Calculated properties

| formula | functional | work of separation [J/m²] | smallest cross-interface atomic separation [Å] | interfacial dipole energy [eV] |
|---|---|---|---|---|
| CaTe(100) (Fm$\bar{3}$m) on top of InTaO$_{4}$(010) (P2/c) | r2SCAN+rVV10 | 0.753 | 2.38 | 0.0302 |